Computed values

Task: estimate the DFT (LDA) result for P21/c-Hf0.5Zr0.5O2 (in-plane lattice fixed to the polar phase's (001) plane at +2% biaxial strain, most stable orientation of this phase, one Hf16Zr16O64 special quasirandom structure) (remark: not checked against measurements).
Answer: orientationally averaged static dielectric constant, clamped cell 18.3, static out-of-plane κ at fixed strain, long and twofold axes in the film plane 21.0, mean optical dielectric constant 5.12, ε_min^S (static, smallest principal value) 15.3, middle principal static relative permittivity at fixed strain 18.5 and highest principal static k value at fixed strain 21.0